First-principles data

* a shorted capacitor of monoclinic (P21/c) HfO2 (001) between Mo(110) electrodes, 8 cation planes thick, clamped to the polar phase's lattice, twofold axis a along the polar phase's long axis, bcc Mo strained to fit the film, abrupt single-domain model: RPBE on r2SCAN+rVV10 geometries (remark: not checked against measurements) excess energy over the otherwise identical capacitor with a polar film -70 meV per formula unit, part of the energy relative to the polar capacitor that comes from the two interfaces and the field 0.07 J/m²
* shorted capacitor of monoclinic (P21/c) HfO2 (001) between Ti-ended TiN(111) electrodes, 8 cation planes thick, clamped to the polar phase's lattice, twofold axis a along the polar phase's long axis, rock-salt TiN strained to fit the film, abrupt single-domain model: RPBE on r2SCAN+rVV10 geometries (remark: not checked against measurements) excess energy over the otherwise identical capacitor with a polar film -52 meV per formula unit, part of the energy relative to the polar capacitor that comes from the two interfaces and the field 0.24 J/m²